Simulation summary

Calculations on rhombohedral LiNbO$_{3}$ [R3c, no. 161] with DFT-r2SCAN yield a relative energy E$_{rel}$ (reference: P4mm structure) of -88.13 meV per atom.